DFT-HSE06 predicts that AsIF3 (Pc, monoclinic) has a calculated VBM–CBM gap of 0.0 eV. DFT-HSE06 gives BaLaGaSe4 (P21/m, monoclinic) a calculated VBM–CBM gap of 1.9 eV. DFT-r2SCAN predicts that SrCa2Rh6P6 (Immm, orthorhombic) has a calculated VBM–CBM gap of 0.0 eV. DFT-HSE06 gives CaTiO3 (P4mm, tetragonal) a calculated VBM–CBM gap of 3.8 eV. Measurements on CaTiO3 (Pnma) find a band gap of 3.4 eV (n-type).